Simulation summary

When Bi₄AuPd (001) [P2₁/c, #14] (10.2 Å thick layer) is calculated with r2SCAN, the density of electronic states g(E) within roughly 0.2 eV on either side of the Fermi level is 0.416 states/eV per atom.

We ran r²SCAN+rVV10 on AlRu₄Ta₃ (112̄0) [R3̄m, #166] (10.9 Å thick layer) and found that its density of electronic states g(E) within roughly 0.2 eV on either side of the Fermi level is 0.471 states/eV per atom.

When IrBa [P6₃/mmc, #194] is calculated with BEEF-vdW, the density of electronic states g(E) within roughly 0.2 eV on either side of the Fermi level is 0.483 states/eV per atom and the mean carrier speed at the Fermi energy is 6.212 10⁵ m/s.

When AlPt₂Y₃Mg₃ (101̄0) [P6̄2m, #189] (19.3 Å thick layer) is calculated with PBEsol (remark: doubtful), the density of electronic states g(E) within roughly 0.2 eV on either side of the Fermi level is 0.749 states/eV per atom.

When the (100) surface of alpha-VIr [Cmmm] (11.5 Å film) is calculated with HSE06, the density of electronic states g(E) within roughly 0.2 eV on either side of the Fermi level is 0.568 states/eV per atom.

We ran HSE06 on CoBaSi₂ (100) [Pmmn, #59] (3.9 Å thick layer) and found that its density of electronic states g(E) within roughly 0.2 eV on either side of the Fermi level is 0.488 states/eV per atom.

We ran r2SCAN on the (100) surface of Mg2Ag2In [P4/mbm] (11.3 Å film) (remark: doubtful) and found that its density of electronic states g(E) within roughly 0.2 eV on either side of the Fermi level is 0.304 states/eV per atom.

We ran WC on a thin (110)-oriented layer of GaZn₂Au (slab thickness of about 7 Å) and found that its density of electronic states g(E) within roughly 0.2 eV on either side of the Fermi level is 0.254 states/eV per atom.

When GaNi₂Ge₂ [Pmmn, #59] is calculated with PBEsol, the density of electronic states g(E) within roughly 0.2 eV on either side of the Fermi level is 0.357 states/eV per atom, the Hill-averaged shear modulus GH is 45.67 GPa, the polycrystalline Young's modulus (Hill) is 122.8 GPa, the Poisson's ratio from the Hill-averaged bulk and shear moduli is 0.345, the longitudinal wave speed cL in a polycrystal is 4.918 km/s and the transverse acoustic velocity vT in polycrystalline form is 2.395 km/s.

When TaTi₂Ge₆ (001) [C222, #21] (20.2 Å thick layer) is calculated with HISS, the density of electronic states g(E) within roughly 0.2 eV on either side of the Fermi level is 0.373 states/eV per atom.

When Pd₃Pt (112̄0) [P6̄m2, #187] (5.5 Å thick layer) is calculated with PBEsol, the density of electronic states g(E) within roughly 0.2 eV on either side of the Fermi level is 1.943 states/eV per atom.

We ran LDA on Sc₄SbTe₃ (100) [I4/mmm, #139] (5.8 Å thick layer) (remark: doubtful) and found that its density of electronic states g(E) within roughly 0.2 eV on either side of the Fermi level is 0.710 states/eV per atom.

When the (101) surface of Ta4Pt5Zn [P4/mmm] (11.1 Å film) is calculated with HISS, the density of electronic states g(E) within roughly 0.2 eV on either side of the Fermi level is 0.427 states/eV per atom.

When the (0001) surface of Ta5Mo2 [R-3m] (13.0 Å film) is calculated with HISS, the density of electronic states g(E) within roughly 0.2 eV on either side of the Fermi level is 0.912 states/eV per atom.

When Zn₂ZrSc (110) [P4/mmm, #123] (4.6 Å thick layer) is calculated with BLYP, the density of electronic states g(E) within roughly 0.2 eV on either side of the Fermi level is 1.583 states/eV per atom.

When ZnTi₂O (001) [Cmcm, #63] (6.2 Å thick layer) is calculated with r2SCAN, the density of electronic states g(E) within roughly 0.2 eV on either side of the Fermi level is 0.696 states/eV per atom.

When the (311) surface of PtIn2 [Fm-3m] (3.8 Å film) is calculated with r2SCAN, the density of electronic states g(E) within roughly 0.2 eV on either side of the Fermi level is 0.706 states/eV per atom.

We ran SG4 on WIr5Al4 [P4/mmm] and found that its density of electronic states g(E) within roughly 0.2 eV on either side of the Fermi level is 0.245 states/eV per atom.

We ran PBEsol on RhFe₂Cr (100) [I4/mmm, #139] (3.6 Å thick layer) and found that its density of electronic states g(E) within roughly 0.2 eV on either side of the Fermi level is 1.623 states/eV per atom, its spin polarization near the Fermi level is 19.66 % and its highest spin magnetic moment among all atomic sites is 1.906 μ_B.

We ran HSE06 on Ga₂Au₂Ba [I4/mmm, #139] and found that its density of electronic states g(E) within roughly 0.2 eV on either side of the Fermi level is 0.476 states/eV per atom.

We ran PBEsol+SOC on AlFeCrW (110) [F4̄3m, #216] (4.1 Å thick layer) and found that its density of electronic states g(E) within roughly 0.2 eV on either side of the Fermi level is 0.834 states/eV per atom, its highest spin magnetic moment among all atomic sites is 2.257 μ_B and its max. abs. orbital moment on a single atom is 0.040 μ_B.

When In₂Mg (101̄0) [P6̄2m, #189] (14.5 Å thick layer) is calculated with r2SCAN (remark: doubtful), the density of electronic states g(E) within roughly 0.2 eV on either side of the Fermi level is 0.474 states/eV per atom.

We ran r2SCAN on Ir₂LaB₂C (100) [I4/mmm, #139] (9.6 Å thick layer) and found that its density of electronic states g(E) within roughly 0.2 eV on either side of the Fermi level is 0.383 states/eV per atom.

We ran r2SCAN on a thin (110)-oriented layer of AlInPd₂ (~9 Å thick, outermost Al replaced by Ga) (remark: doubtful) and found that its density of electronic states g(E) within roughly 0.2 eV on either side of the Fermi level is 0.351 states/eV per atom.